DFT results

Calculations on a Ga atom (bonded to 5 O; 3.96 Å from the defect) at an O vacancy (charge 0; the missing O was bonded to 4 Zn; nearest metals Zn at 1.8 Å, Zn at 1.8 Å, Zn at 1.9 Å, Zn at 3.0 Å and Ga at 3.3 Å) in amorphous ternary oxide containing gallium and zinc in a mole ratio of 1 to 1 with r2SCAN (remark: such values missed their lab check; a learned potential made the glass) yield a gallium-71 quadrupolar coupling C_Q of 24.8 MHz and an electric-field-gradient (EFG) asymmetry η of 0.87.

With LAK on r2SCAN geometries, we obtain for a Ga atom (bonded to 4 O; 3.17 Å from the defect) at interstitial H (charge -1; as a hydroxyl; nearest metals Ga at 2.3 Å, In at 2.7 Å, In at 2.8 Å, In at 3.1 Å and Ga at 3.2 Å) in a-In–Ga–Zn–O with cation ratio In:Ga:Zn = 2:3:1 (remark: such values missed their lab check; a learned potential made the glass; it may ionize in a larger cell; metals trap two of the electrons, and in HSE06 such forms are almost never as stable as charge +1) a gallium-71 quadrupolar coupling C_Q of -24.3 MHz.